DFT results

Calculations on an O atom (neighbours Ga at 1.95 Å (which has 3 O), Ga at 1.96 Å (5 O), In at 2.06 Å (4 O); 2.37 Å from the defect) at an O vacancy (charge 0; the missing O was bonded to 2 In, 1 Ga and 1 Zn; nearest metals Ga at 1.4 Å, In at 2.0 Å, Zn at 2.5 Å, In at 2.7 Å and Zn at 3.2 Å) in InGaZnO4 (amorphous) with HSE06 on r²SCAN geometries (remark: such values missed their lab check; a learned potential made the glass) yield a ¹⁷O QCC (C_Q) of 5.27 MHz and an electric field gradient asymmetry parameter of 0.34.